ThOSe (P4/nmm)
functional: Boltzmann equation in r2SCAN
share of the lattice thermal conductivity that is tunnelling between modes at 300 K by the Boltzmann equation in r2SCAN: 1.68 %
ratio of the best direction's lattice thermal conductivity to the worst's at 300 K by the Boltzmann equation in r2SCAN: 2.09
lattice thermal conductivity in its worst direction at 300 K by the Boltzmann equation in r2SCAN: 4.15 W/(m K)
mean width of the phonons, as a share of their frequency, in r2SCAN at 300 K: 1.2 %
mean lattice thermal conductivity in r2SCAN at 300 K: 7.16 W/(m K)

wollastonite-type calcium metagermanate, (10-1) face
functional: r2SCAN
ionization energy: 5.97 eV